DFT results

GW (G0W0@HSE06) predicts that Pb2Hg4Se3S3 (space group P1) (+3% biaxial strain in the (001) plane, other dimensions held) has a computed smallest direct gap of 2.293 eV.
DFT-HSE06 predicts that ordered Mg0.2Zn0.8Te (space group I-4m2) has a computed smallest direct gap of 2.335 eV.
TM gives ordered Mg0.5Cd0.5Se (space group P-4m2) (-1.2% (001) biaxial strain) a computed smallest direct gap of 1.751 eV.
DFT-HSE06 gives InCsF3 (space group Fm-3m) a computed smallest direct gap of 4.089 eV.